{"compound": "Ni₄PdCo", "space_group": "C2/m, no. 12", "system": "-3% axial strain in the [100] direction", "method": "DFT (PBEsol)", "lattice constant a [Å]": 10.46, "lattice constant b [Å]": 2.561, "lattice constant c [Å]": 5.121, "density [g/cm³]": 9.966, "mean distance to the nearest neighbour [Å]": 2.440, "shortest distance from Pd to its first shell of neighbours [Å]": 2.531}
{"compound": "C₆Cl₃F₃", "space_group": "C2/c, no. 15", "method": "r²SCAN+D3(BJ)", "remark": "doubtful", "lattice constant a [Å]": 9.413, "lattice constant c [Å]": 6.877}